First-principles data

Within GGA-PBEsol, In2Ga3P5 [R3m] is found to have an a-axis length of 3.966 Å, a lattice parameter c of 48.83 Å, a ρ_calc of 4.447 g/cm³ and a mean NN distance of 2.399 Å.
Within GGA-PBEsol, Zr₃N₂O₃ [Cmc2₁, #36] (-1% isotropic strain within the (100) plane) is found to have an a-axis length of 3.992 Å, a unit-cell parameter b of 10.59 Å, a lattice parameter c of 10.62 Å, a ρ_calc of 5.173 g/cm³, a mean NN distance of 2.067 Å and a minimum distance from O to its nearest neighbors of 2.034 Å.